We ran HSE06+D3 on orthorhombic AsSeO4F3 in P212121, #19 and found that its net magnetization is 0.0 μ_B/atom.

When (NF4)(BF4) in Pbcm is calculated with r2SCAN+rVV10, the net magnetization is 0.0 μ_B/atom.

When tetragonal lanthanum molybdenum oxide (La2MoO5) in P4/m, #83 is calculated with r2SCAN, the net magnetization is 0.0 μ_B/atom.

When hexagonal niobium selenide (NbSe) in P-6m2, #187 is calculated with r2SCAN+rVV10, the net magnetization is 0.0 μ_B/atom.

When rhombohedral Sc8C3N in R-3m, #166 is calculated with r2SCAN+rVV10, the net magnetization is 0.0 μ_B/atom.

When CaAl4O7 in C2/c is calculated with r2SCAN, the net magnetization is 0.0 μ_B/atom.

When orthorhombic Hf2GeSi3 in C2221, #20 is calculated with r2SCAN, the net magnetization is 0.0 μ_B/atom.

We ran r2SCAN-L on rhombohedral zirconium nitride (Zr3N) in R-3c, #167 and found that its net magnetization is 0.0 μ_B/atom.

When half-Heusler VCoSb is calculated with r2SCAN, the net magnetization is 0.3 μ_B/atom. In experiments on it, the saturation moment per atom is 0.06 μB (C1_b half-Heusler).

We ran PBEsol on Pt3Si2 in Cmcm and found that its net magnetization is 0.0 μ_B/atom.

We ran r2SCAN+rVV10 on orthorhombic Dy2SbSe in Pmmn, #59 (remark: 4f moments left out) and found that its net magnetization is 0.0 μ_B/atom.

We ran r2SCAN on monoclinic scandium palladium germanide (Sc2PdGe) in P21/m, #11 and found that its net magnetization is 0.0 μ_B/atom.